DFT results

Q: What does BLYP give for NiGaSe2 (space group Pmn2_1, orthorhombic)?
A: The density of states within about 0.4 eV of the Fermi level is 0.650 states/eV per atom.

Q: What does HSE give for MnV5B8 (space group C2, monoclinic) (-1.5% biaxial strain in the (100) plane)?
A: The density of states within about 0.4 eV of the Fermi level is 0.236 states/eV per atom and the spin polarisation near the Fermi level is -0.06 %.

Q: What does r²SCAN give for Sr3TiAl2O9 (space group P-3m1, trigonal) (+3% uniaxial strain along [0001])?
A: The density of states within about 0.4 eV of the Fermi level is 0.546 states/eV per atom, the energy relative to the unstrained cell is 8.067 meV/atom and the uniaxial stress, positive in tension is 7.803 GPa.

Q: What does GGA-PBEsol give for TiAlO3 (space group Pnma, orthorhombic)?
A: The density of states within about 0.4 eV of the Fermi level is 0.431 states/eV per atom, the spin polarisation near the Fermi level is 97.04 % and the largest spin moment on one atom is 0.906 μB.

Task: estimate the r²SCAN result for Fe2Pd8Ir (space group C2/m, monoclinic).
Answer: density of states within about 0.4 eV of the Fermi level 0.848 states/eV per atom, spin polarisation near the Fermi level -29.54 % and largest spin moment on one atom 3.470 μB

Task: estimate the r2SCAN-L result for VMo3SSe7 (space group Pm, monoclinic).
Answer: density of states within about 0.4 eV of the Fermi level 0.317 states/eV per atom

Q: What does DFT-LDA give for KCrF6 (space group R-3, rhombohedral) (spins up-up-down)?
A: The density of states within about 0.4 eV of the Fermi level is 0.522 states/eV per atom, the spin polarisation near the Fermi level is 31.42 %, the largest spin moment on one atom is 0.784 μB and the energy relative to the parallel start is 34.13 meV per Cr atom.

Q: What does WC give for Ag2CuAl9 (space group C2/m)?
A: The density of states within about 0.4 eV of the Fermi level is 0.313 states/eV per atom.

Q: What does r²SCAN give for Zr4HfAlN6 (space group C2/m)?
A: The density of states within about 0.4 eV of the Fermi level is 0.254 states/eV per atom.

Task: estimate the OFR2 result for WTa2Al8 (space group C2/m, monoclinic) (-3% uniaxial strain along [001], other dimensions held).
Answer: density of states within about 0.4 eV of the Fermi level 0.364 states/eV per atom

Q: What does GGA-PBEsol give for Cr3FeCo4 (space group I4/mmm, tetragonal) (-1.5% biaxial strain in the (001) plane) (remark: doubtful)?
A: The density of states within about 0.4 eV of the Fermi level is 1.113 states/eV per atom, the largest spin moment on one atom is 1.485 μB, the energy relative to the unstrained cell is 5.683 meV/atom, the mean in-plane stress, positive in tension is -5.809 GPa and the spin polarisation near the Fermi level is -0.97 %.

Task: estimate the HSE result for Ag3Rh3Ir6Al4 (space group Cm, monoclinic).
Answer: density of states within about 0.4 eV of the Fermi level 0.575 states/eV per atom

Task: estimate the optB88-vdW result for Hf3Co8Cu (space group R3m).
Answer: density of states within about 0.4 eV of the Fermi level 1.318 states/eV per atom, spin polarisation near the Fermi level -33.08 % and largest spin moment on one atom 0.827 μB

Task: estimate the GGA-PBEsol result for Ni8As2P (space group C2/m, monoclinic).
Answer: density of states within about 0.4 eV of the Fermi level 0.570 states/eV per atom, shear modulus (Hill average) 51.26 GPa, Young's modulus (Hill average) 141.8 GPa, Poisson's ratio (Hill average) 0.383, longitudinal speed of sound in a polycrystal 5.568 km/s and transverse speed of sound in a polycrystal 2.421 km/s

Task: estimate the r²SCAN result for Hf3FeCo2 (space group P-3m1, trigonal).
Answer: density of states within about 0.4 eV of the Fermi level 0.431 states/eV per atom, spin polarisation near the Fermi level 56.94 % and largest spin moment on one atom 1.301 μB

Task: estimate the OFR2 result for Sc2Pt8P (space group P4/mmm, tetragonal).
Answer: density of states within about 0.4 eV of the Fermi level 0.386 states/eV per atom

Q: What does DFT-LDA give for CsLiCdF6 (space group P-31c)?
A: The density of states within about 0.4 eV of the Fermi level is 0.897 states/eV per atom.

Task: estimate the r²SCAN result for HfZr3P4 (space group P-3m1) (P-3m1 order with 5% unlike pairs).
Answer: density of states within about 0.4 eV of the Fermi level 0.297 states/eV per atom and energy relative to the P3m1 order 1.173 meV/atom

Q: What does TASK give for SnTeSe (space group P3m1, trigonal)?
A: The density of states within about 0.4 eV of the Fermi level is 0.162 states/eV per atom.

Q: What does r²SCAN give for Ta8Nb2MoW (space group I4/mmm)?
A: The density of states within about 0.4 eV of the Fermi level is 1.105 states/eV per atom.

Q: What does SCAN+rVV10 give for ordered Hf0.6Ti0.4Se1.4Te0.6 (space group P3m1, trigonal)?
A: The density of states within about 0.4 eV of the Fermi level is 0.306 states/eV per atom.

Task: estimate the GGA-PBEsol result for Ti4CoNi3 (space group Cm, monoclinic).
Answer: density of states within about 0.4 eV of the Fermi level 0.860 states/eV per atom

Task: estimate the GGA-PBEsol result for Ti3Ru2Cu (space group P4/mmm, tetragonal).
Answer: density of states within about 0.4 eV of the Fermi level 0.681 states/eV per atom

Q: What does rev-vdW-DF2 give for Zr2Pt2Se5Te3 (space group P3m1) (-2.4% biaxial strain in the (0001) plane)?
A: The density of states within about 0.4 eV of the Fermi level is 0.330 states/eV per atom, the energy relative to the unstrained cell is 12.12 meV/atom and the mean in-plane stress, positive in tension is -3.221 GPa.